Simulation summary

HSE06 ΔSCF on r2SCAN geometries run on InGaZnO₄ (amorphous, quench rate = 270 K/ps), O atom (neighbours Ga at 1.79 Å (which has 4 O), Zn at 1.93 Å (4 O), Zn at 1.99 Å (4 O); 2.6 Å from the defect) at interstitial H (charge -1; as H on metal; nearest metals Ga at 1.6 Å, Ga at 2.0 Å, In at 2.6 Å, Zn at 3.5 Å and Zn at 3.5 Å) (remark: not checked against measurements; a learned potential made the glass; usually not the lowest form at this charge; without the cell's charged background, about 0.2 eV higher per unit of positive charge) finished: O 1s XPS binding energy shift vs. the mean over O atoms in the defect-free film = -0.65 eV